Task: estimate the the study of adsorption in HSE06 (starting from r²SCAN's structures) result for the (0001) surface of HgTiTe2 [P63/mmc].
Answer: E_ad of Cl using HSE06 0.10 eV